First-principles data

Q: What does GGA-PBEsol give for Ta3TiC2 (Pm)?
A: The D(E) averaged from about 0.2 eV below to about 0.2 eV above EF is 0.651 states/eV per atom, the orientationally averaged unscreened plasma frequency is 3.718 eV and the ρ0λ averaged over transport directions is 12.47 10⁻¹⁶ Ω m².

In the lab, Fe3Ga (Fm-3m) at ambient pressure shows an ordered moment of 2.18 μB (for Fe, 298 K, site D).
Q: What does r²SCAN give for D03 Fe3Ga (pressurized to 2 GPa)?
A: The D(E) averaged from about 0.2 eV below to about 0.2 eV above EF is 0.944 states/eV per atom, the mean Fermi velocity ⟨vF⟩ is 2.926 10⁵ m/s, the spin polarization near EF is -65.20 % and the largest on-site spin moment is 2.700 μB.

Task: estimate the AM05 result for LiAg2Si (Fm-3m).
Answer: D(E) averaged from about 0.2 eV below to about 0.2 eV above EF 0.236 states/eV per atom and mean Fermi velocity ⟨vF⟩ 11.18 10⁵ m/s

Q: What does rSCAN give for MgYCu4 (F-43m)?
A: The D(E) averaged from about 0.2 eV below to about 0.2 eV above EF is 0.408 states/eV per atom.

Task: estimate the r²SCAN result for TaRu4CN4 (P3m1).
Answer: D(E) averaged from about 0.2 eV below to about 0.2 eV above EF 0.780 states/eV per atom

Q: What does r²SCAN give for TiAl4 (I4/m)?
A: The D(E) averaged from about 0.2 eV below to about 0.2 eV above EF is 0.611 states/eV per atom, the orientationally averaged unscreened plasma frequency is 4.007 eV, the basal-plane Drude plasma energy ħω_p is 4.463 eV, the ħω_p,c is 2.888 eV, the ρ0λ averaged over transport directions is 12.06 10⁻¹⁶ Ω m² and the basal-plane resistivity scaling figure of merit (ρ0λ) is 10.00 10⁻¹⁶ Ω m².

Q: What does SCAN+rVV10 give for TiRhCu2 (I4/mmm)?
A: The D(E) averaged from about 0.2 eV below to about 0.2 eV above EF is 0.401 states/eV per atom and the mean Fermi velocity ⟨vF⟩ is 4.097 10⁵ m/s.

Task: estimate the PBEsol+SOC result for YMnPb (P63/mmc) (at the lattice parameters of ScMnPb).
Answer: D(E) averaged from about 0.2 eV below to about 0.2 eV above EF 0.908 states/eV per atom, largest on-site spin moment 3.196 μB and largest single-atom μ_orb (magnitude) 0.049 μB

Q: What does GGA-PBEsol give for CrFe2ZnN (P4/mmm)?
A: The D(E) averaged from about 0.2 eV below to about 0.2 eV above EF is 0.921 states/eV per atom, the spin polarization near EF is 3.35 %, the GH is 131.0 GPa, the E_VRH is 324.3 GPa, the C11 is 381.3 GPa and the C12 is 73.00 GPa.

Task: estimate the GGA-PBEsol result for LaZrSi3 (P63/mmc).
Answer: D(E) averaged from about 0.2 eV below to about 0.2 eV above EF 0.249 states/eV per atom, GH 68.96 GPa, E_VRH 169.8 GPa, C11 214.6 GPa, C12 75.54 GPa and C13 48.62 GPa

Task: estimate the DFT-LDA result for hexagonal close-packed vanadium metal.
Answer: D(E) averaged from about 0.2 eV below to about 0.2 eV above EF 1.607 states/eV per atom, mean Fermi velocity ⟨vF⟩ 3.564 10⁵ m/s and structural energy difference ΔE relative to the bcc phase 275.4 meV per atom

Task: estimate the PBEsol+SOC result for VCoGa2 (P4/mmm).
Answer: D(E) averaged from about 0.2 eV below to about 0.2 eV above EF 0.652 states/eV per atom

Task: estimate the r²SCAN result for Ta2CrCo (Fm-3m).
Answer: D(E) averaged from about 0.2 eV below to about 0.2 eV above EF 0.520 states/eV per atom, mean Fermi velocity ⟨vF⟩ 3.522 10⁵ m/s, spin polarization near EF 66.02 % and largest on-site spin moment 1.395 μB

Q: What does vdW-DF-C09 give for NbAl7 (Fm-3m)?
A: The D(E) averaged from about 0.2 eV below to about 0.2 eV above EF is 0.599 states/eV per atom.

Q: What does r²SCAN give for Ba3PtAu2As3 (R32)?
A: The D(E) averaged from about 0.2 eV below to about 0.2 eV above EF is 0.188 states/eV per atom.

Q: What does r²SCAN give for Hf2ZnN (P63/mmc) (at 4.5 GPa)?
A: The D(E) averaged from about 0.2 eV below to about 0.2 eV above EF is 0.372 states/eV per atom.

Task: estimate the r2SCAN+rVV10 result for SnMoS3Te (P3m1) (remark: doubtful).
Answer: D(E) averaged from about 0.2 eV below to about 0.2 eV above EF 0.319 states/eV per atom

Task: estimate the LDA (VWN) result for HfMoS3Te (P3m1) (at 4 GPa).
Answer: D(E) averaged from about 0.2 eV below to about 0.2 eV above EF 0.648 states/eV per atom

Q: What does rSCAN give for Y2MgAl (P4/mmm)?
A: The D(E) averaged from about 0.2 eV below to about 0.2 eV above EF is 0.558 states/eV per atom and the mean Fermi velocity ⟨vF⟩ is 3.461 10⁵ m/s.

Task: estimate the LAK result for VGe (P213).
Answer: D(E) averaged from about 0.2 eV below to about 0.2 eV above EF 0.475 states/eV per atom

Q: What does DFT-LDA give for LaIrZn (P-6m2) (+2.4% [1-100] uniaxial strain, lateral dimensions fixed)?
A: The D(E) averaged from about 0.2 eV below to about 0.2 eV above EF is 0.469 states/eV per atom, the mean Fermi velocity ⟨vF⟩ is 4.213 10⁵ m/s, the strain energy is 5.673 meV per atom and the uniaxial stress (tension positive) is 3.407 GPa.

Task: estimate the AM05 result for ZrCoGe2Si2 (R3m) (on the lattice of TiCoGe2Si2).
Answer: D(E) averaged from about 0.2 eV below to about 0.2 eV above EF 0.265 states/eV per atom

Task: estimate the mBEEF result for Li5AgCu4 (Cmmm) (-1.5% uniaxial deformation along [100]).
Answer: D(E) averaged from about 0.2 eV below to about 0.2 eV above EF 0.297 states/eV per atom

Task: estimate the r²SCAN result for MgTa2Ti (P4/mmm).
Answer: D(E) averaged from about 0.2 eV below to about 0.2 eV above EF 0.963 states/eV per atom and mean Fermi velocity ⟨vF⟩ 2.802 10⁵ m/s